CdSrBaSb2 [Cm, no. 8]; r²SCAN; volume per atom: 36 Å3/atom
TiCu3 [Fm-3m, no. 225]; WC; second-order elastic constant C13: 158.6 GPa; second-order elastic constant C33: 207.3 GPa; second-order elastic constant C44: 122.7 GPa; ν (Hill average): 0.352
In2Ga2N3As [Cm, no. 8]; r²SCAN; enthalpy of formation: 0.0 eV per atom
ZnLuMg [P-62m, no. 189]; r²SCAN; DOS near E_F (about ±0.2 eV): 0.594 states/eV per atom
Nb5V3 [P4/mmm, no. 123]; PBEsol (remark: without LO-TO splitting); maximum zone-center phonon frequency (no LO-TO splitting): 243 1/cm
ZnInF3 [Pm-3m, no. 221]; HSE06; calculated minimum direct band gap: 3.980 eV
ottemannite (Sn2S3) [Pnma, no. 62], +0.5% axial strain in the [010] direction; PBEsol; lowest q = 0 optical phonon frequency ν_opt (minus sign if imaginary): 32.18 1/cm
AgGeTaO5 [C2/c]; r²SCAN+D3(BJ)-ATM; direction-averaged optical dielectric constant: 4.293; n_∞ (orientational average): 2.072
MgVFe4 [F-43m]; r²SCAN (remark: doubtful); lowest q = 0 optical phonon frequency ν_opt (minus sign if imaginary): 152.6 1/cm
InAl2P2Sb [Imm2]; r²SCAN; longitudinal wave velocity of the polycrystalline aggregate: 5.555 km s⁻¹; v_t (polycrystal): 3.132 km s⁻¹; Debye temperature derived from elastic moduli: 356.3 K
PoCl [C2/m, no. 12], (001) in-plane biaxial strain of +2.25%, no out-of-plane cell relaxation; HISS; calculated minimum direct band gap: 1.257 eV
MoCaB4 [P6/mmm, no. 191]; r²SCAN+rVV10; ρλ along the c-axis: 41.04 10⁻¹⁶ Ω m²
Sn2CuTi6 [P-62m, no. 189]; optB88-vdW (remark: doubtful: it includes the strain energy of another functional's geometry); enthalpy of formation: -0.1 eV per atom
Hf2CN4 [P-3m1, no. 164], +2% axial strain in the [0001] direction; PBEsol; volume per atom: 12 Å3/atom
Nb2GaAl3 [R-3m], on the lattice of Hf2GaAl3; HSE06; lowest q = 0 optical phonon frequency ν_opt (minus sign if imaginary): 61.88 1/cm
AlZn3 [C2/m, no. 12], biaxial ε_∥ = -1%, (010) plane; r²SCAN (remark: doubtful: the k-mesh, or the interpolation on it, may be too coarse); cell parameter along the b axis: 2.957 angstrom; calculated density: 6.250 g/cm3; maximum distance from Zn to its first-shell neighbors: 2.957 angstrom; out-of-plane strain normal to (010): 1.397 %